Computed values

Si7C5Ge2 in Imm2, #44, Sb_Ge defect, 1 in 4 by LDA → density of states within about 0.4 eV of the Fermi level 0.112 states/eV per atom
CrPdAs in Pnma, #62 by mBEEF → density of states within about 0.4 eV of the Fermi level 0.363 states/eV per atom, spin polarisation near the Fermi level 22.61 %, largest spin moment on one atom 3.542 μB
Ti6PtSn2 in P-62m, neutral Pt-on-Ti antisite (14-fold site), 27-atom cell by HSE06 → density of states within about 0.4 eV of the Fermi level 0.685 states/eV per atom
MoTaS4 in P-6m2, #187, As_S defect (next to 3 Mo), 1 in 16 by vdW-DF-cx → density of states within about 0.4 eV of the Fermi level 0.505 states/eV per atom
Mg2ScPd2 in P-3m1, #164, Zn_Mg defect, 1 in 12 by r²SCAN → density of states within about 0.4 eV of the Fermi level 0.523 states/eV per atom
PtAu in P4/nmm, #129, neutral V_Pt defect, 36-atom cell by HSE06 → density of states within about 0.4 eV of the Fermi level 0.556 states/eV per atom
Ta6WC7 in P-1, neutral H interstitial, 42-atom cell by optPBE-vdW → density of states within about 0.4 eV of the Fermi level 0.326 states/eV per atom
ZrGa2-type TiAl2, Sb_Ti defect, 1 in 12 by GGA-PBEsol → density of states within about 0.4 eV of the Fermi level 0.510 states/eV per atom
Sc2SbO2 in I4/mmm, #139, Mo_Sb defect, 1 in 5 by GGA-PBEsol → density of states within about 0.4 eV of the Fermi level 0.283 states/eV per atom, spin polarisation near the Fermi level 2.25 %, net spin moment of the cell 2.269 μB, largest spin moment on one atom 1.496 μB
Sr2MgRh4As3 in C222, #21, Ga_As defect (4-fold site), 1 in 9 by GGA-PBEsol → density of states within about 0.4 eV of the Fermi level 0.549 states/eV per atom
FePd7 in Fm-3m, #225, Ni_Fe defect, 1 in 4 by LDA → density of states within about 0.4 eV of the Fermi level 1.347 states/eV per atom, spin polarisation near the Fermi level -24.99 %, net spin moment of the cell 19.42 μB, largest spin moment on one atom 3.301 μB
Sc2RhGa8 in P4/mmm, neutral Sc vacancy, 33-atom cell by HSE06 → density of states within about 0.4 eV of the Fermi level 0.291 states/eV per atom
ordered SrZn2In0.5Al1.5 in C222, #21 by r²SCAN → density of states within about 0.4 eV of the Fermi level 0.355 states/eV per atom
Rb2LiCdF6 in Fm-3m, Na substituting for Li, 1 in 4 by r²SCAN → density of states within about 0.4 eV of the Fermi level 0.525 states/eV per atom
Ca2Ru3O10 in C2/m, #12 by r²SCAN → density of states within about 0.4 eV of the Fermi level 0.566 states/eV per atom
A15 Mo3Ge, Co_Ge defect, 12.5% Co by GGA-PBEsol → density of states within about 0.4 eV of the Fermi level 0.572 states/eV per atom
CoAl6Ge2 in P31m, #157, neutral V_Al defect (10-fold site), 27-atom cell by GGA-PBEsol → density of states within about 0.4 eV of the Fermi level 0.322 states/eV per atom
TaSn4S6Se4 in P3m1, #156, P_S defect (site 6 of 6), 1 in 18 by r²SCAN → density of states within about 0.4 eV of the Fermi level 0.287 states/eV per atom
Pd7SnGe2 in Fmmm, #69, Pt_Pd defect (11-fold site), 1 in 21 by SOGGA → density of states within about 0.4 eV of the Fermi level 0.322 states/eV per atom
TiSnTaSe6 in P3m1, #156, In_Sn defect, 1 in 4 by r²SCAN → density of states within about 0.4 eV of the Fermi level 0.370 states/eV per atom
ruthenium(III) iodide in P-31m, #162 by GGA-PBEsol → density of states within about 0.4 eV of the Fermi level 1.023 states/eV per atom, spin polarisation near the Fermi level -3.82 %, largest spin moment on one atom 0.079 μB
WAl12 in Im-3, #204, vanadium-for-W substitution, 1 in 4 by HSE06 (remark: doubtful) → density of states within about 0.4 eV of the Fermi level 0.297 states/eV per atom
dicalcium cuprate in Immm, #71, Ga_Cu defect, 1 in 5 by GGA-PBEsol → density of states within about 0.4 eV of the Fermi level 0.155 states/eV per atom
BaMg11Zn in C2/m, #12, neutral V_Ba defect, 52-atom cell by GGA-PBEsol → density of states within about 0.4 eV of the Fermi level 0.474 states/eV per atom
KLi6IrO6 in R-3m, #166, neutral V_O defect, 28-atom cell by TPSS → density of states within about 0.4 eV of the Fermi level 0.293 states/eV per atom, spin polarisation near the Fermi level -84.50 %, net spin moment of the cell 3.994 μB, largest spin moment on one atom 1.376 μB
Sc3ZrSn2 in P-4m2, #115, Nb_Zr defect, 1 in 4 by HSE06 → density of states within about 0.4 eV of the Fermi level 0.516 states/eV per atom
ScZr9In2 in P4/mmm, #123, neutral Sc_In defect, 24-atom cell by MS0 → density of states within about 0.4 eV of the Fermi level 1.144 states/eV per atom
PdPtGe in P63mc by r2SCAN+D3(BJ) → density of states within about 0.4 eV of the Fermi level 0.319 states/eV per atom
ZrMoN2 in Pnma, #62, O_N defect (next to 3 Mo and 3 Zr), 1 in 16 by LDA → density of states within about 0.4 eV of the Fermi level 0.318 states/eV per atom
delta-AuSn, Ti_Sn defect, 12.5% Ti by GAM → density of states within about 0.4 eV of the Fermi level 0.643 states/eV per atom
YSc2Rh3 in P4/mmm, #123, Au_Rh defect (13-fold site), 1 in 12 by LDA → density of states within about 0.4 eV of the Fermi level 0.515 states/eV per atom
ScFe4P2 in P4_2/mnm, #136, Pt_Fe defect, 1 in 16 by rMS-RPBEl → density of states within about 0.4 eV of the Fermi level 0.694 states/eV per atom, spin polarisation near the Fermi level -22.67 %, net spin moment of the cell 33.26 μB, largest spin moment on one atom 2.445 μB